First-principles data

one-shot HSE06 on r²SCAN+rVV10 orbitals and geometries gives an isolated (01-11)-oriented La2O3 film with 6 cation layers, taken from the hexagonal P-3m1 structure (3.9 × 3.9 × 6.1 Å cell setting, 2×1 lateral supercell, uptake of 8 H2O per 55 Å² of each surface) (remark: not checked against measurements) an energy relative to the bulk hexagonal (P-3m1) phase and free H2O at 0 K of -327.7 meV per cation.